| Crystal | Space group | Theory | Remark | Static dielectric constant |
|---|---|---|---|---|
| K2GeSeTe | P21/m | PBEsol | doubtful | 12.9 |